First-principles data

[DFT-HSE06] Al5Bi2AsSe3 (space group Pmm2): mean bond length at the Bi site for 4-fold coordination = 2.691 Å
[DFT-r2SCAN] ordered InGa2As0.5P1.5Bi (space group C2, No. 5): mean bond length at the Bi site for 4-fold coordination = 2.752 Å
[DFT-r2SCAN] ordered Ga0.5Al1.5AsBi (space group Cm, No. 8): mean bond length at the Bi site for 4-fold coordination = 2.685 Å
[DFT-r2SCAN] IrBiP (space group P21/c): mean bond length at the Bi site for 4-fold coordination = 2.756 Å